compound, case, method, remark, electric quadrupole coupling constant C_Q of the O-17 nucleus [MHz]
amorphous Ga-Zn oxide (Ga:Zn = 5:1), "O atom (bonded to 2 Ga and 1 Zn; 3.36 Å from the defect) at interstitial H (charge +1; as a hydroxyl; nearest metals Ga at 2.3 Å, Zn at 2.3 Å, Ga at 2.7 Å, Ga at 3.0 Å and Ga at 3.6 Å)", HSE06 on r2SCAN geometries, such values missed their lab check; a learned potential made the glass, 6.33